First-principles data

We ran r²SCAN+rVV10 on a sheet of InGaS2 in R3m (1 layer) and found that its calculated bandgap energy is 2.4 eV.